First-principles data

Crystal; Space group; Functional; E_f [eV/atom]
ordered Rb1.5Na0.5HgH4; P-3m1, No. 164; DFT-r2SCAN; -0.16
InTcPu2; P4/mmm, No. 123; DFT-r2SCAN; -0.23
ZrTi3Sb2; Pmc21; DFT-r2SCAN; -0.53
Cu3Ba4Si20 clathrate; -; DFT-r2SCAN; -0.25
AlCaC; R-3m, No. 166; r²SCAN+rVV10; -0.24
KBaYBr6; P-31c; r²SCAN+rVV10; -2.20
SnH3F9; Cc, No. 9; r²SCAN+rVV10; -1.78
EuCaSb; I4/mmm, No. 139; r²SCAN+rVV10; -1.11
half-Heusler ErNiSb; F-43m; DFT-r2SCAN; -1.02
Ir3La3Si; C2/m, No. 12; DFT-r2SCAN; -0.86
Nb6CoRu; Pm-3; DFT-r2SCAN; -0.12
Al3Au4Y; P4/mmm, No. 123; DFT-r2SCAN; -0.54
Ru2MnGe; Fm-3m; DFT-r2SCAN; -0.35
NpBa2Na3O6; C2/m, No. 12; r²SCAN+U; -2.59
Pt12PdRh3; P4/mmm, No. 123; DFT-r2SCAN; -0.02
ZnRuSc; I4mm, No. 107; DFT-r2SCAN; -0.42